CuInSnGeO6 [R3] by DFT-LDA (remark: doubtful: it includes the strain energy of another functional's geometry) -> mixing energy relative to CuInSn2O6 and CuInGe2O6 in the R3 structure 33.45 meV per atom